Simulation summary

formula; case; functional; remark; result
Cl2/Ge(100)-(2×1)-H (one H bonded to each dimer atom); adsorbed as the whole molecule, 0.78 per square nanometre; r2SCAN+rVV10; at best metastable, as a reacted form is lower in r2SCAN+rVV10; "shortest interfacial Cl-H bond, adsorbate Cl to substrate H 1.96 Å; maximum change in Cl–Cl bond length upon adsorption 0.092 Å"
Cl2 on H-terminated Si0.5Ge0.5(100)-(2×1), with one H per dimer atom; adsorbed as the whole molecule, 0.82 per square nanometre; r2SCAN+rVV10; "one random arrangement of the alloy; at best metastable, as a reacted form is lower in r2SCAN+rVV10"; "shortest interfacial Cl-H bond, adsorbate Cl to substrate H 2.02 Å; maximum change in Cl–Cl bond length upon adsorption 0.075 Å"
atomic Cl adsorbed on α-cristobalite SiO2(101) with 4.9 Si-CH3 per nm²; at an adsorbate coverage of 0.61 per square nanometre; r2SCAN+rVV10; at best metastable, as a reacted form is lower in r2SCAN+rVV10; shortest interfacial Cl-H bond, adsorbate Cl to substrate H 1.73 Å